| Compound | Symmetry | System | Functional | Remark | Result |
|---|---|---|---|---|---|
| polar orthorhombic (Pca21) HfO2 with In on 6.25% of the cation sites and Nb on 6.25% of the cation sites | - | stress-free, one quasi-random Hf28In2Nb2O64 cell, uniform polarization reversal through the tetragonal structure | DFT (r2SCAN) | the same calculation in r2SCAN+rVV10 missed its lab check; the tetragonal structure is distorted; real films switch at far lower fields | intrinsic coercive field for forward switching, from the steepest slope of the energy path 16.8 MV/cm; intrinsic coercive field from max. dE/dP along the path, backward switching 17.6 MV/cm |
| InGaZnO4 (amorphous) | - | Ga atom (bonded to 4 O; 2.92 Å from the defect) at interstitial H (charge +1; as a hydroxyl; nearest metals Ga at 2.3 Å, Ga at 2.4 Å, Zn at 2.6 Å, Zn at 2.6 Å and Ga at 2.9 Å) | DFT (r2SCAN) | such values missed their lab check; a learned potential made the glass | C_Q(⁷¹Ga) 15.1 MHz; electric field gradient asymmetry parameter 0.62 |
| Si-I | - | V_{Si}-V_{Si} pair, net spin 0 μB at charge 0 and 1 μB at charge -1 | DD-r2SCAN | may be a broken-symmetry spin state; the spin is unsure | ΔQ (0/-1) 3.29 amu^½ Å; largest shift in atomic position between the relaxed 0 and -1 charge states 0.24 angstrom |
| aminated monoclinic HfO2(001), with 3.8 bridging NH2 and 3.8 bridging OH per nm² | - | recoil ejection of NH2 from the surface, kick along the outward normal to the group NH2 as a whole, which has 2 N-Hf bonds to the surface and whose N lies 0.82 Å below the highest atom, 1.06 nm² cell at 0 K | DFT (r2SCAN) | not checked against measurements | single-point removal energy of neutral NH2 with no geometry optimization 5.01 eV |
| GaN | P63mc | wurtzite structure, in biaxial tension in (11-20), equal strains in the plane, free along its normal | DFT (r2SCAN) | past the first instability in r2SCAN | ρv² of the softest acoustic branch as q → 0 (ε_biaxial = 14%) -54.0 GPa |
| Mo((CH3)3CN)2(CH3NCH2)(N(CH3)2) adsorbed on Mo(110) precovered with 14.3 Si per nm² | - | 1.75 nm² cell | RPBE//rev-vdW-DF2 | the same calculation in rev-vdW-DF2 missed its lab check on clean surfaces; the surface itself rearranges; an adsorbed state may be short-lived | E_f (vs. Mo(s), CH4(g), NH3(g), H2(g)) 14.34 eV; adsorption energy relative to that on the clean surface (positive = destabilized) 2.32 eV |
| beta-Si3N4 | P63/m | Sb on N's site, charge -1, spin 1/2, on the N site with 3 Si at a mean 1.74 Å, about Cs symmetry, nucleus: N with 3 Si at 1.68 to 1.83 Å, 1.83 Å from the atom with the most spin, mean of 2 alike | r2SCAN on HSE06 geometries | this charge is never the stable one | ¹⁴N nuclear quadrupole coupling constant -1.85 MHz; integrated spin magnetization in the atom's Voronoi volume 0.098 electrons |
| gas-phase abstraction Rh(Me-amd)(CO)2 + H → Rh(CH3NC(CH2)NCH3)(CO)2 + H2 | - | Me-amd: N,N'-dimethylacetamidinate | ωB97X-D3(BJ) | - | entropy change of the reaction at 298 K and 1 bar 8.3 J/(mol K); ΔZPE of reaction -9.3 kJ mol⁻¹ |
| 3C-SiC | - | migration of the helium interstitial, path: the lowest for long-range travel, charge 0 | DFT (r2SCAN) | not checked against measurements | barrier height for migration 1.56 eV; migration volume ΔVm = ∂Em/∂P 1.8 Å3; dE_m/dε for in-plane biaxial strain, (001) plane (ε > 0 in tension) -35 meV/%; lower limit over orientations of the slope of hopping barrier versus tensile strain, uniaxial loading along [110] -60 meV/%; max. dE_m/dε over orientations (uniaxial stress ∥ [110], tensile ε > 0) 23 meV/% |
| F⁻ + CH3CH⁺ (rearranged) ion-pair channel of gas-phase CH3CHF under electron impact | - | parent molecule: 1-fluoroethyl radical | CCSD(T)//ωB97X-D3(BJ) | not checked against measurements | thermodynamic threshold energy at 0 K 9.20 eV |
| CH2NC* → CH2* + CN* on Si-terminated CoSi2(111) | - | - | harmonic transition-state theory on rev-vdW-DF2 | this method missed its lab check on barriers | log₁₀ of the forward rate constant kf (s⁻¹) at 200 °C 2.9; log₁₀ of the forward rate constant kf (s⁻¹) at 300 °C 4.8; log₁₀ of the forward rate constant kf (s⁻¹) at 400 °C 6.2; log10(k_rev/s⁻¹) at 300 °C, per site at unit coverages 2.5 |
| HCl/ZrN(100), clean surface | - | coverage 0.73 per nm², reacted: split into Cl (on Zr) and H (on Zr), 1 Cl-H bond opened | vdW-DF2 | - | shortest adsorbate–surface Cl–Zr distance 2.51 angstrom |
| bare Cu(111) surface | - | reaction Hf(NMe2)4 → C8H23HfN4* + H* (by C-H scission; Hf(NMe2)4 = tetrakis(dimethylamido)hafnium) at a full inhibitor layer of trichloro(propyl)silane (bound by Si(nPr)Cl3 → SiC3H7Cl2* + Cl*; 2.0 per nm²), 1.48 nm² cell | r2SCAN+rVV10 | not checked against measurements; an unconfirmed saddle; the inhibitors move aside, over an unknown barrier | transition-state energy referenced to the reactants at infinite separation -0.28 eV; ETS − EIS, with the adsorbed state as initial state (IS) 0.46 eV |
| Br⁻ production by DEA to gas-phase SbO2Br with SbO2 as the neutral fragment | - | - | B2GP-PLYP-D3(BJ)//ωB97X-D3(BJ) | not checked against measurements | thermodynamic threshold energy at 0 K -1.09 eV |
| gaseous AlH3(PH3) | - | - | PBE0-D3(BJ) | - | permanent dipole moment 4.09 D; energy of the highest-lying occupied molecular orbital -7.83 eV; theoretical HOMO-LUMO energy gap 7.13 eV; vibrational zero-point energy 121.4 kJ mol⁻¹; standard entropy S° at 298 K 295 J/(mol K); harmonic ν̃ of the most intense IR band 695 1/cm |
| second transition state in the aqueous cleavage of the Si-H bond of Si(OH)F2-H by water | - | 3 further explicit waters, in pure water, associative path; at this point: Si-H breaks and 3 H transfers | ωB97M-V/SMD//B3LYP-D4 | - | Si-H WBO (bond to leaving group) 0.36; intrinsic atomic orbital partial charge on the central silicon atom 1.90 e; IAO partial charge of the leaving hydrogen atom -0.27 e |
| 2H-AlN | - | C_{N}, charge +2, spin 1/2, about Cs symmetry, nucleus: Al with 3 N at 1.85 to 1.88 Å and 1 C at 1.95 Å, 1.95 Å from the atom with the most spin | DD-PBE0 on HSE06 geometries | this charge is never the stable one; the ground state is unsure | ²⁷Al quadrupolar coupling constant 5.19 MHz; integrated spin magnetization in the atom's Voronoi volume 0.006 electrons |
| SiH3SiH2SiH2* → SiH3SiH2* + SiH2* on Si-terminated tetragonal WSi2(112) | - | - | harmonic transition-state theory on rev-vdW-DF2 | this method missed its lab check on barriers | log₁₀ of the forward rate constant kf (s⁻¹) at 200 °C 5.7; log₁₀ of the forward rate constant kf (s⁻¹) at 300 °C 6.9; log₁₀ of the forward rate constant kf (s⁻¹) at 400 °C 7.8; log10(k_rev/s⁻¹) at 300 °C, per site at unit coverages 2.0 |
| wurtzite ZnO | No. 186 | vanadium on the zinc site, charge +3, atom: Zn with 4 O at 1.92 to 2.23 Å, 3.3 Å from the defect | PBEsol ΔSCF on r2SCAN geometries | such values missed their lab check, which had only other elements | Zn 2p XPS chemical shift relative to the defect-free host 1.43 eV |
| gaseous CH3NHCN | - | 10 Pa in 100 Pa of N2 | unimolecular rate theory on CCSD(T)//PBE0-D3(BJ) | the same calculation in ωB97M-V missed its lab check on main-group rates; faster routes may be missing; the program warned about an electronic state | lg(k_upper / s⁻¹) at 100 °C, one-step unimolecular decomposition, sum over channels -27.0; lg(k_upper / s⁻¹) at 200 °C, one-step unimolecular decomposition, sum over channels -17.8; lg(k_upper / s⁻¹) at 300 °C, one-step unimolecular decomposition, sum over channels -11.9; lg(k_upper / s⁻¹) at 400 °C, one-step unimolecular decomposition, sum over channels -7.9; temperature at which the upper bound on the total single-step unimolecular decomposition rate constant reaches 0.01 s⁻¹ 650 °C |
| bare NiAl(110) | - | C atom (bonded to 3 H and N; one of 8 alike) of intact adsorbed Zr(NMe2)4, coverage 1.08 per nm² | r2SCAN ΔSCF on r2SCAN+rVV10 geometries | not checked against measurements | C 1s binding energy shift relative to C bonded to 3 H and N in gas-phase Zr(NMe2)4, with the work function of the adsorbate-free surface added -0.80 eV; initial-state part of the C 1s shift (relative to C bonded to 3 H and N in gaseous Zr(NMe2)4, after adding the adsorbate-free surface's work function) 1.12 eV; final-state (screening) part of the C 1s shift (relative to C bonded to 3 H and N in gaseous Zr(NMe2)4, after adding the adsorbate-free surface's work function) -1.92 eV |
| single gas-phase pair of neutral N and V atoms | - | lowest electronic state found, head-on collision, by centre-of-mass energy | scalar-relativistic Hartree-Fock | not checked against measurements | minimum approach distance at an energy of 3000 eV 0.2144 angstrom |
| Si–O bond cleavage in Si(OSiH3)(OH)F-OSiH3 (a cluster model of SiO2) by OH⁻ in aqueous solution | - | 3 further explicit waters, etchant at 1 mol/L, associative path | DLPNO-CCSD(T)/CBS//B3LYP-D4 plus ωB97M-V/SMD solvation | this method missed its lab check; the change with temperature is unreliable | log10 of the Eyring rate constant per bond (s⁻¹) at 80 °C and 1 M etchant 2.4 |
| amorphous SiO2 on (-201) β-Ga2O3 | - | O atom (bonded to 3 Ga at 1.83 to 1.92 Å; 5.8 Å into the β-Ga2O3 from the interface) in a stack | PBEsol ΔSCF on HSE06 geometries | atoms' shifts narrowly missed their lab check; one small model of the interface | O 1s CLS vs. the average BE in the β-Ga2O3 interior 0.13 eV; initial-state part of the O 1s shift (relative to the mean line inside the β-Ga2O3) -0.03 eV; final-state (screening) part of the O 1s shift (relative to the mean line inside the β-Ga2O3) 0.16 eV |
| gas-phase dissociative ionization e⁻ + TiMeCl2 → TiCl2 + CH3⁺ + 2 e⁻ | - | - | r2SCAN-D4//ωB97X-D3(BJ) | not checked against measurements | thermodynamic threshold energy at 0 K 12.66 eV |
| P21/c monoclinic phase of Hf0.5Zr0.5O2 with La dopants at 6.25% of cation sites and charge-neutralizing O vacancies at 1.56% of sites | - | clamped to the polar phase's (001) plane at -2% biaxial strain, in its own lowest orientation, one quasi-random Hf15Zr15La2O63 cell | HSE06 on r2SCAN+rVV10 geometries | not checked against measurements | theoretical Eg (counting any defect levels) 5.10 eV |
| the aqueous cleavage of the Si-Si bond of Si(OH)3-SiH3 (a cluster model of silicon) by water | - | 3 further explicit waters, in pure water, associative path | r2SCAN-D4/SMD//B3LYP-D4 | this method missed its lab check | ΔG of the reactant complex vs. separated reactants (25 °C) 8.9 kJ mol⁻¹; G(TS1) − G(separated reactants) for Si–O formation at 25 °C 54.7 kJ mol⁻¹; free energy of intermediate 1 (adduct) at 25 °C with respect to the separated reactants 44.9 kJ mol⁻¹; G_TS2 − ΣG(isolated reactants) at 25 °C (cleavage of the Si–Si bond and transfer of H) 89.8 kJ mol⁻¹; ΔG(separated reactants → Int2) at 25 °C, with the bond cleaved and a new substituent on the central atom 57.8 kJ mol⁻¹; Gibbs free energy of TS3 (3 H transfers) relative to the separated reactants at 25 °C 55.2 kJ mol⁻¹ |
| Pd at the coincidence interface of Cu(111) with Ti-terminated TiN(111) | - | one solute atom per 0.66 nm², matched at 4:3 surface cells, rotated by 30°, TiN strained by -2.4% and -2.4% | DFT (r2SCAN) | not checked against measurements; an idealized interface, with no sites tried inside the TiN; the conductor would break within itself first | E_seg^FS, solute from a bulk substitutional site in Cu to the TiN fracture surface (negative = binding) -0.29 eV |
| Br⁻ production by DEA to gas-phase SiFBr with SiF as the neutral fragment | - | - | CCSD(T)//ωB97X-D3(BJ) | not checked against measurements | thermodynamic threshold energy at 0 K 0.61 eV |
| Cl-covered W(110) at a coverage of 14.2 Cl atoms/nm², starting from the clean surface | - | reaction HCl(g) → Cl(surface) + 1/2 H2(g), 0.85 nm² cell | RPBE//r2SCAN+rVV10 | r2SCAN+rVV10 missed its lab check; a rebuilt layer, which a real surface needn't reach | mean reaction energy between zero coverage and this coverage -0.64 eV |
| gaseous Ni(EtCp)F | - | name: (ethylcyclopentadienyl)fluoronickel | r2SCAN-D4//ωB97X-D3(BJ) | the singlet is spin-contaminated, so the true gap is probably about twice this | Eel(S = 0) − Eel(S = 1) 0.42 eV |
| single gas-phase pair of neutral B and Bi atoms | - | lowest electronic state found, the interaction energy over the bare nuclei's repulsion | scalar-relativistic r2SCAN | not checked against measurements; lacks spin-orbit coupling, which matters here | interatomic screening function at 1.4 Å separation 0.00202; interatomic screening function at 1.5 Å separation 0.00113; interatomic screening function at 1.6 Å separation 0.000493; interatomic screening function at 1.8 Å separation -0.000266; interatomic screening function at 2 Å separation -0.000706 |